GaNi9Co2 [P4/mmm] by DFT-r2SCAN => optical absorption per unit volume of a small spherical particle in water between 400 and 700 nm 13 μm²/μm³, optical absorption per unit volume of a small spherical particle in water between 700 and 1350 nm 3.3 μm²/μm³
Pd3Ni2Nb [Cmmm] by DFT-r2SCAN => nearest-neighbour bond length d(Ni–Pd) 2.63 Å, nearest-neighbour bond length d(Nb–Ni) 2.65 Å, NN Pd–Pd separation 2.65 Å
Ru2SiB2 [I4/mmm] by DFT-r2SCAN => ε′(633 nm) 17, imaginary part of the dielectric constant at a wavelength of 633 nm 9.1
Zr2GeSb [R-3m] by DFT-r2SCAN => optical absorption per unit volume of a small spherical particle in water between 400 and 700 nm 12 μm²/μm³, optical absorption per unit volume of a small spherical particle in water between 700 and 1350 nm 5.6 μm²/μm³
Pt14WV [P4/mmm] by DFT-r2SCAN => V 3d PDOS per atom integrated over occupied states 3.7, band center ε_3d − EF of occupied V states -2.32 eV, W 5d PDOS per atom integrated over occupied states 4.7, band center ε_5d − EF of occupied W states -4.05 eV, Pt 5d PDOS per atom integrated over occupied states 8.9, band center ε_5d − EF of occupied Pt states -3.62 eV
Mg3ZrPt4 [P4/mmm] by DFT-r2SCAN => nearest-neighbour bond length d(Mg–Pt) 2.72 Å, nearest-neighbour bond length d(Zr–Pt) 2.88 Å
LaTlNa2F8 [Pmmm] by r2SCAN shifted to the HSE06 gap => index of refraction along a at a wavelength of 589 nm 1.57, index of refraction for b-polarized light (589 nm) 1.55, index of refraction for c-polarized light (589 nm) 1.57
Rh2Ni2Mo [C2/m] by DFT-r2SCAN => mean atomic volume 12.8 Å3/atom
AuBaF4 [I4/mcm] by r2SCAN shifted to the HSE06 gap => zero-frequency electronic refractive index 1.62, ε∞ 2.62, n at 589 nm 1.65, long-wavelength Δn 0.045, birefringence Δn at 589 nm 0.061, Abbe number (νd) 22
Pd3Pr2Ge5 [Ibam] by DFT-r2SCAN => Pr-5d N(EF) per eV per Pr atom 0.34, Pd-4d N(EF) per eV per Pd atom 0.22, Ge-4s N(EF) per eV per Ge atom 0.068, Ge-4p N(EF) per eV per Ge atom 0.23
LaGa3Ge [Cmcm] by DFT-r2SCAN => ε′(633 nm) -12, imaginary part of the dielectric constant at a wavelength of 633 nm 27
ScRbGeS4 [P21/m] by r2SCAN+rVV10 => formation energy per atom -1.34 eV/atom
Cu2CsBrCl2 [P21/m] by DFT-HSE06 => calculated bandgap energy 3.42 eV
Sn5AuTe4 [I4/mmm] by r2SCAN+rVV10 => worst-axis resistivity scaling figure of merit ρ0 × λ 27.9 ×10⁻¹⁶ Ω m²
Ir2TiZrLa2 [Ibam] by DFT-r2SCAN => bulk elastic modulus 96 GPa
NiLa3N [Pnma] by DFT-r2SCAN => R at λ = 450 nm 44 %, R at λ = 550 nm 47 %, R at λ = 633 nm 51 %, R at λ = 650 nm 51 %
La2YGa4 [Immm] by DFT-r2SCAN => Ga 4s PDOS per atom integrated over occupied states 1.0, band center ε_4s − EF of occupied Ga states -6.39 eV, Ga 4p PDOS per atom integrated over occupied states 2.3, band center ε_4p − EF of occupied Ga states -2.16 eV
SnIn6Ag2 [C2/m] by DFT-r2SCAN => unscreened Drude plasma energy 6.17 eV, smallest principal value of unscreened ħω_p 5.90 eV, lowest plasmon excitation energy 10.94 eV, plasmonic quality factor −ε1/ε2 at 633 nm 1.3, opaque-surface solar absorptance α_sol 19 %, T_lum (film thickness 10 nm) 19 %
C15 Rh2Gd by DFT-r2SCAN (remark: metallic, and in good metals electrons carry most of the heat) => K/μ 2.63, longitudinal speed of sound 4.66 km s⁻¹, shear-wave speed cs 2.34 km s⁻¹, Debye velocity 2.62 km s⁻¹, Debye temperature (ΘD) 299 K, amorphous limit of the lattice thermal conductivity 0.76 W/m·K
α-Tl2TeO3 [Pban] by r2SCAN+rVV10 => density of states effective mass of holes 1.4 m_0, Nv at 300 K 4.1e+19 cm^-3, energy separation ΔE to the next valence band 0.02 eV
IrRh2Fe2Y2B4 [Fmmm] by DFT-r2SCAN => Vzz(B) 0.83 ×10²¹ V/m², electric field gradient asymmetry η at the boron nucleus 0.98, absolute value of eQV_zz/h at the boron nucleus 0.811 MHz, position of the highest-frequency peak in the boron NQR spectrum 0.465 MHz
CoZnBi2O6 [R3] by r2SCAN+U => formation energy per atom -1.27 eV/atom
La6C2NCl3 [C2/m] by DFT-r2SCAN => imaginary part of the dielectric constant due to interband transitions at 0.5 eV 17, imaginary part of the dielectric constant due to interband transitions at 0.75 eV 19, imaginary part of the dielectric constant due to interband transitions at 1 eV 8.7, imaginary part of the dielectric constant due to interband transitions at 1.25 eV 8.7, imaginary part of the dielectric constant due to interband transitions at 1.5 eV 11, imaginary part of the dielectric constant due to interband transitions at 2 eV 3.9
Mg14FeVO16 [P4/mmm] by DFT-HSE06 => calculated bandgap energy 3.06 eV